With r2SCAN meta-GGA, we obtain for Y₂NiPdC (space group #123) a ⟨V_Bader⟩(Y) of 15.1 Å3, a ⟨V_Bader⟩(Ni) of 16.4 Å3, a ⟨V_Bader⟩(Pd) of 28.8 Å3 and a ⟨V_Bader⟩(C) of 13.3 Å3.